DFT results

| Crystal | Space group | Theory | Result | experimental value |
|---|---|---|---|---|
| monoclinic MoTaSn₄Cd₆Ag₁₂Te₁₂Se₁₂ | C2, #5 | r2SCAN+rVV10 | density ρ 6.01 g/cm3; E_hull (compound itself excluded from the hull) 131 meV atom⁻¹; crystal binding energy relative to isolated atoms 3.11 eV atom⁻¹ | - |
| rhombohedral GaZr₃C₂Sb | R3m, #160 | DFT (PBEsol) | density ρ 7.00 g/cm3; E_hull (compound itself excluded from the hull) 75 meV atom⁻¹; N(EF) 0.31 per eV per atom | - |
| CsAgUTeS2 | Cmcm | r2SCAN+rVV10 | density ρ 5.87 g/cm3; E_hull (compound itself excluded from the hull) 51 meV atom⁻¹; crystal binding energy relative to isolated atoms 4.34 eV atom⁻¹ | - |
| orthorhombic tellurium dioxide | Pbcn, #60 | r2SCAN+rVV10 | density ρ 5.85 g/cm3; E_hull (compound itself excluded from the hull) 6 meV atom⁻¹; crystal binding energy relative to isolated atoms 3.85 eV atom⁻¹ | TeO2 (P41212): cohesive energy 3.57 eV per atom (heats of formation); TeO2 (paratellurite, P41212): density 5.99 g/cm³ (298 K) |
| cubic Re₇W | Fm3̄m, #225 | DFT (r2SCAN) | density ρ 20.73 g/cm3; E_hull (compound itself excluded from the hull) 113 meV atom⁻¹; crystal binding energy relative to isolated atoms 7.36 eV atom⁻¹; N(EF) 0.72 per eV per atom | - |
| orthorhombic Pd₄Sr₃H₁₁ | Fmm2, #42 | DFT (r2SCAN) | density ρ 5.54 g/cm3; E_hull (compound itself excluded from the hull) 45 meV atom⁻¹; crystal binding energy relative to isolated atoms 3.09 eV atom⁻¹; N(EF) 0.14 per eV per atom | - |
| rock-salt indium nitride | - | r2SCAN+rVV10 | density ρ 8.56 g/cm3; E_hull (compound itself excluded from the hull) 133 meV atom⁻¹; crystal binding energy relative to isolated atoms 3.74 eV atom⁻¹ | InN (P63mc): cohesive energy 3.86 eV per atom (heats of formation); InN (wurtzite, P63mc): density 6810 kg/m³ (300 K) |
| trigonal Be₅₀C₁₉N₈ | P3̄1m, #162 | DFT (r2SCAN) | density ρ 2.52 g/cm3; E_hull (compound itself excluded from the hull) 32 meV atom⁻¹; crystal binding energy relative to isolated atoms 5.33 eV atom⁻¹ | - |
| trigonal IrLa₂ | P3̄m1, #164 | DFT (r2SCAN) | density ρ 7.32 g/cm3; E_hull (compound itself excluded from the hull) 20 meV atom⁻¹; crystal binding energy relative to isolated atoms 5.66 eV atom⁻¹; N(EF) 0.70 per eV per atom | - |
| triclinic WTi₇Ga₈O₂₈ | P1, #1 | hybrid DFT (HSE06) | density ρ 4.53 g/cm3 | - |
| tetragonal Pb₇La | P4/mmm, #123 | DFT (r2SCAN) | density ρ 10.71 g/cm3; E_hull (compound itself excluded from the hull) 47 meV atom⁻¹; crystal binding energy relative to isolated atoms 3.18 eV atom⁻¹; N(EF) 0.59 per eV per atom | - |
| TaNiPt2 | I4/mmm | DFT (r2SCAN) | density ρ 18.06 g/cm3; E_hull (compound itself excluded from the hull) 12 meV atom⁻¹; crystal binding energy relative to isolated atoms 6.68 eV atom⁻¹; N(EF) 0.39 per eV per atom | - |
| orthorhombic TaLi₄N₃ | Ibca, #73 | DFT (r2SCAN) | density ρ 5.00 g/cm3; E_hull (compound itself excluded from the hull) -32 meV atom⁻¹; crystal binding energy relative to isolated atoms 4.63 eV atom⁻¹ | - |
| brannerite-type magnesium metavanadate | - | r2SCAN+rVV10 | density ρ 3.76 g/cm3; E_hull (compound itself excluded from the hull) -8 meV atom⁻¹; crystal binding energy relative to isolated atoms 5.90 eV atom⁻¹ | - |
| orthorhombic CdF₂·2H₂O | C222₁, #20 | r2SCAN+rVV10 | density ρ 3.81 g/cm3; E_hull (compound itself excluded from the hull) 25 meV atom⁻¹; crystal binding energy relative to isolated atoms 3.55 eV atom⁻¹ | - |
| monoclinic Cu₇Ge₂ | P2₁/m, #11 | DFT (r2SCAN) | density ρ 8.90 g/cm3; E_hull (compound itself excluded from the hull) 8 meV atom⁻¹; crystal binding energy relative to isolated atoms 3.88 eV atom⁻¹; N(EF) 0.28 per eV per atom | - |